Computed values

VAl3O6 (P-1, No. 2) by r2SCAN+U → heat of formation -3.15 eV atom⁻¹
brannerite-type V2ZnO6 by r2SCAN+U → heat of formation -2.20 eV atom⁻¹
Hg2Cd3O5HCl (C2/m, No. 12) by r2SCAN+rVV10 → heat of formation -1.01 eV atom⁻¹
ordered ZnTe0.8Se0.2 (P21, No. 4) by r2SCAN meta-GGA → heat of formation -0.61 eV atom⁻¹
BiCdO2Cl (P4mm) by r2SCAN+rVV10 → heat of formation -1.40 eV atom⁻¹
Zn5P2Se2 (P-4m2, No. 115) by r2SCAN+rVV10 → heat of formation -0.47 eV atom⁻¹
Hf2Zr3Ge5 (R-3m) by DFT (PBEsol) → heat of formation -0.74 eV atom⁻¹
MnCoS2 (I-42d, No. 122) by r2SCAN meta-GGA → heat of formation -0.81 eV atom⁻¹
Hf3Lu2CaN6 (C2/m, No. 12) by r2SCAN meta-GGA → heat of formation -1.96 eV atom⁻¹
Pb3AuLa (I4mm, No. 107) by r2SCAN meta-GGA → heat of formation -0.28 eV atom⁻¹
Mg2Ge3O8 (P4332, No. 212) by HSE06 hybrid DFT → heat of formation -2.06 eV atom⁻¹
Y4O9 (C2/m, No. 12) by r2SCAN+rVV10 → heat of formation -2.93 eV atom⁻¹
NiBi (Cmcm) by DFT-LDA → heat of formation 0.02 eV atom⁻¹ [measured: NiBi (P63/mmc): formation enthalpy = -7.8 kJ/mol]
ordered In0.5Ga0.5N (P-4m2, No. 115) by r2SCAN meta-GGA → heat of formation -0.30 eV atom⁻¹
RhSiTe (P21/c, No. 14) by r2SCAN+rVV10 → heat of formation -0.56 eV atom⁻¹
PdCa4O5 (I4/m, No. 87) by r2SCAN+rVV10 → heat of formation -2.68 eV atom⁻¹
Ag8AsP7N16 (P-4, No. 81) by r2SCANh → heat of formation -0.10 eV atom⁻¹
Ga2BaSe4 (Cccm, No. 66) by HSE06 hybrid DFT → heat of formation -1.26 eV atom⁻¹
ScSiTe3 (R-3, No. 148) by r2SCAN+rVV10 → heat of formation -0.80 eV atom⁻¹
Ba2CuWO6 (I4/mmm) by r2SCAN meta-GGA → heat of formation -2.50 eV atom⁻¹
BeZnGeSiN4 (Pmn21, No. 31) by HSE06 hybrid DFT → heat of formation -0.74 eV atom⁻¹
AlCo5Y12 (Immm, No. 71) by r2SCAN meta-GGA → heat of formation -0.13 eV atom⁻¹
CdZn(NH2)F3 (P21) by HSE06 hybrid DFT → heat of formation -1.49 eV atom⁻¹
SrCa2O4 (P4/nmm, No. 129) by r2SCAN meta-GGA → heat of formation -2.70 eV atom⁻¹
Cs5As3O10 (P41212) by r2SCAN meta-GGA → heat of formation -1.78 eV atom⁻¹
Mo3Si5 (P4/mmm, No. 123) by r2SCAN meta-GGA → heat of formation -0.33 eV atom⁻¹
ordered LiTa0.25Nb0.75O3 (R3, No. 146) by r2SCAN meta-GGA → heat of formation -2.83 eV atom⁻¹
ordered Na0.5Li0.5Sr2Co8Al6Si2 (P4mm, No. 99) by r2SCAN meta-GGA → heat of formation -0.46 eV atom⁻¹
Ni8Co2Ge (C2/m, No. 12) by r2SCAN meta-GGA → heat of formation -0.06 eV atom⁻¹
TlGe23Si11O72As (P1, No. 1) by r2SCAN meta-GGA → heat of formation -2.06 eV atom⁻¹
OsPd12Pt12Cu7 (Pm-3m) by revTPSS → heat of formation -0.06 eV atom⁻¹
BeCo47Si23B (Pm, No. 6) by r2SCAN meta-GGA → heat of formation -0.30 eV atom⁻¹